At the r2SCAN+rVV10 level, Fe3Co7 (space group P4/mmm) shows a mean atomic volume of 11 Å³ per atom.